- BaCd2 (P6/mmm, #191): optB88-vdW formation energy from the elements -0.40 eV/atom
- Al2B4N3P3 (C222, #21): WC theoretical bandgap energy 0.35 eV
- TiV2CN2 (P3m1, #156): r2SCAN (remark: without LO-TO splitting) maximum zone-center phonon frequency (no LO-TO splitting) 689 cm-1
- strontium monotelluride (P6_3/mmc, #194), -1.2% uniaxial deformation along [11-20]: PBEsol strain energy per atom 0.721 meV/atom, σ_uniaxial (tensile > 0) -0.514 GPa
- BaCa3Se4 (Pm-3m): PBEsol effective mass of electrons 0.39 m0
- Ti4SiCN2 (Pmm2, #25): r2SCAN atomic volume 12.9 Å³/atom
- MgY2In (Fm-3m, #225): PBEsol atomic volume 25.6 Å³/atom
- A15 Mo3Sn: r2SCAN crystal density 10.18 g cm⁻³, average nearest-neighbour interatomic distance 2.625 Å, lattice parameter a 5.100 Å, mean Sn–neighbor distance (12 nearest neighbors) 2.851 Å [experiment: a = 5.094 Å (A15)]
- Cr2InB2 (Cmmm, #65): AM05 near-Fermi-level density of states (DOS, window half-width ≈ 0.2 eV) 0.725 states/eV per atom
- EuMn2P2 (P-3m1), on the lattice of EuMn2As2: PBEsol (remark: without LO-TO splitting) maximum zone-center phonon frequency (no LO-TO splitting) 359 cm-1
- HfTiZn (P4/nmm, #129): HISS+SOC atomic volume 17.9 Å³/atom
- ZrTiPdPtSi2 (I212121): HSE06 formation energy from the elements -1.00 eV/atom
- RbBrF2 (R-3m, #166), under biaxial strain of -1.5% in the (0001) plane: r2SCAN+D3(BJ) (remark: without LO-TO splitting) maximum zone-center phonon frequency (no LO-TO splitting) 461 cm-1
- MoPt3 (P4/mmm, #123): PBEsol formation energy from the elements -0.28 eV/atom
- tetradymite-type Bi2Te2Se, +1.5% uniaxial deformation along [1-100]: PET-OMat-S+D3(BJ) (machine-learned potential) minimum optical phonon frequency ω_min at the Γ point (imaginary modes negative) 39.32 cm-1
- cubic strontium titanium trioxide (Pm-3m, #221): HSE06+BSE binding energy of the lowest Q = 0 exciton 0.385 eV, RI at 589 nm (incl. excitons) 2.495 [experiment: refractive index = 2.409 (single crystal, at 589 nm)]
- Ti3W3Si4 (Amm2, #38): GAM theoretical bandgap energy 0.00 eV
- YRu2GeSi (I4mm, #107), under biaxial strain of +3% in the (001) plane: optB86b-vdW (remark: doubtful: the average over energy may be far from the value at the Fermi level itself, and can even change the other way) near-Fermi-level density of states (DOS, window half-width ≈ 0.2 eV) 0.476 states/eV per atom
- TlAl3P4 (P3m1, #156): GFN1-xTB (tight binding) atomic volume 23.6 Å³/atom
- Sb2SSe2 (C2/m, #12): SCAN+rVV10 atomic volume 26.3 Å³/atom
- La2PtAl3 (R-3m): PBEsol (ρλ)_ab 17.84 10⁻¹⁶ Ω m², (ρλ)_c 13.64 10⁻¹⁶ Ω m², VRH Poisson's ratio 0.293, polycrystalline longitudinal sound velocity 4.463 km s⁻¹, isotropic aggregate VS 2.414 km s⁻¹, elastic Debye temperature θD 292.7 K
- Ca2Rh3Mg (R-3m, #166): PBEsol formation energy from the elements -0.36 eV/atom
- Mg2CdHgTe4 (P3m1, #156), +2% equibiaxial strain in (0001), other strain components zero: HSE06 average nearest-neighbour interatomic distance 2.852 Å, smallest first-neighbour distance of tellurium 2.831 Å, largest Te–ligand distance in the first coordination shell 2.877 Å
- NaSr2TlCl6 (R3): PBEsol hole eff. mass (directional harmonic avg.) 7.489 m0
- Li2CdSn (F-43m, #216): PBEsol bulk elastic modulus 43 GPa
- ordered Ga0.6In0.4Bi (I-4m2, #119), +2.4% equibiaxial strain in (100), other strain components zero: PET-OMat-S (machine-learned potential) minimum optical phonon frequency ω_min at the Γ point (imaginary modes negative) 23.50 cm-1
- SrMgAu2 (P4/mmm, #123): r2SCAN atomic volume 22.5 Å³/atom
- Li2AcBS4 (I-42m, #121): r2SCAN+D3(BJ)-ATM formation energy from the elements -1.62 eV/atom
- Cu3TaS3Te (R3m, #160): PET-OMat-S (machine-learned potential) atomic volume 22.3 Å³/atom
- AgCuAl2 (Cm): SevenNet-0 (machine-learned potential) (remark: without LO-TO splitting) maximum zone-center phonon frequency (no LO-TO splitting) 308 cm-1
- Pb2Sn4TeSe5 (C2, #5): HSE06 (remark: doubtful: it includes the strain energy of another functional's geometry) ΔH_mix relative to PbSn2Te3 (Immm) and PbSn2Se3 (Immm) -7.950 meV/atom
- TiSi3C4 (Amm2, #38): DD-r2SCANH theoretical bandgap energy 2.37 eV